Simulation summary

formula, symmetry, system, method, remark, σn(T = 300 K) for direct multiphonon capture of an electron at a defect of charge +1 [cm²]
monoclinic HfO2, P21/c, "Se on O's site, on the O site with 3 Hf neighbours at a mean 2.08 Å, net spin 1 μB at charge +1 and 0 μB at charge 0", r2SCAN + one-dimensional multiphonon theory with HSE06 coupling, "it has rearranged away from the named sites; one charge is never the lowest (negative U); from an extrapolated curve; other routes probably dominate; such values missed their lab check badly, and real capture can be far faster", 6.3e-23